First-principles data

Within r²SCAN, Co3FeNi2 (space group P3m1) is found to have a D(E) averaged from about 0.2 eV below to about 0.2 eV above EF of 0.843 states/eV per atom, a spin polarisation in the vicinity of the Fermi level of -68.91 % and a maximum local spin moment of 2.700 μ_B.
Co₂PtAl₄ (space group Imm2) was studied in r²SCAN, where its D(E) averaged from about 0.2 eV below to about 0.2 eV above EF equals 0.439 states/eV per atom.
TaNbCo4Al2 (space group P4/mmm) was studied in LDA, where its D(E) averaged from about 0.2 eV below to about 0.2 eV above EF equals 0.850 states/eV per atom, its spin polarisation in the vicinity of the Fermi level equals -1.92 % and its maximum local spin moment equals 0.740 μ_B.
Within MS1, Ba₂CuAs₂ (space group Cmc2₁) is found to have a D(E) averaged from about 0.2 eV below to about 0.2 eV above EF of 0.594 states/eV per atom.
Within BLYP, In₂SbSe (space group R-3m) is found to have a D(E) averaged from about 0.2 eV below to about 0.2 eV above EF of 0.349 states/eV per atom and an average vF of 8.821 10⁵ m/s.
C11b NbSi2 (space group I4/mmm) was studied in vdW-DF-cx, where its D(E) averaged from about 0.2 eV below to about 0.2 eV above EF equals 0.317 states/eV per atom and its average vF equals 6.761 10⁵ m/s.
Within r²SCAN, AgAu₃Sn (space group C2/c) is found to have a D(E) averaged from about 0.2 eV below to about 0.2 eV above EF of 0.283 states/eV per atom.
Within r²SCAN, LaRhPdSbAs (space group P4/nmm) (-4.5% biaxial strain in the (001) plane) (remark: doubtful) is found to have a D(E) averaged from about 0.2 eV below to about 0.2 eV above EF of 0.408 states/eV per atom and a strain energy of 46.76 meV per atom.